First-principles data

1. wolframite-type ScTaO4 [P2/c]: r2SCAN, of the electrons alone, at long wavelengths optical anisotropy Δn 0.099, refractive index 2.159
2. Ba3ScN3 [Cmce]: r2SCAN atomic volume 20.8 Å³ per atom
3. Ga4Al4P6S3 [Cmc21]: r2SCANh enthalpy of formation -0.78 eV atom⁻¹
4. Hf3Co3SnSb2 [Imm2]: r2SCAN (remark: the magnetic order is undecided) highest magnetic moment on any atom 0.39 Bohr magnetons, magnetization 0.00 T, absolute DOS spin polarization at E_F 0.00 %, E(lowest non-FM order) − E(FM) -2 meV per magnetic atom
5. orthorhombic LaCrO3, temperature: 600, mass of: La, mass: 52.0: Boltzmann equation in r2SCAN+U, with La's mass set to 52 r2SCAN+U BTE mode-averaged phonon linewidth normalized by frequency at 600 K with mass substitution on one element 3.86 %, coherence fraction κ_C/κ_L at 600 K (r2SCAN+U, BTE, one element's mass changed) 19.97 %, ratio of four-phonon to total scattering for heat-transporting modes at T = 600 K in an r2SCAN+U BTE calculation with the mass of one atomic species altered 12.9 %, phonon mean free path at 50% cumulative lattice thermal conductivity at 600 K (BTE, r2SCAN+U, one element's mass changed) 13.6 nm
6. NdLuSc2O6 [Pmn21]: r2SCAN shear modulus 88 GPa, Young's modulus E 228 GPa
7. CuGaGe2P4 [I-4]: r2SCAN+rVV10 atomic volume 19.2 Å³ per atom
8. NdNiGe3 [Cmmm], (131) slab, nonmagnetic calculation: r2SCAN surface energy 1.07 J/m2